{"compound": "a-InGaZnO₄ cooled at a rate of 3 × 10¹² K/s", "system": "O atom (bonded to 2 In and 2 Zn at 1.90 to 2.21 Å), non-defective cell, melt-quench realization 7", "method": "LAK on r2SCAN geometries", "remark": "such values missed their lab check; a learned potential made the glass", "C_Q(¹⁷O) [MHz]": -2.67}